Simulation summary

Within r²SCANh, of the electrons alone, at long wavelengths, GaGeO3 (P-31m, trigonal) is found to have a birefringence of 0.024 and a refractive index of 1.866.